First-principles data

Pb2SrCs2Se4 [C2/m] was studied in DFT-r2SCAN, where its d_min(Cs–first shell) equals 3.603 angstrom and its maximum distance from Cs to its first-shell neighbors equals 4.511 angstrom. Cs3KLi2P2 [Pm] was studied in DFT-r2SCAN, where its d_min(Cs–first shell) equals 3.576 angstrom and its maximum distance from Cs to its first-shell neighbors equals 4.641 angstrom.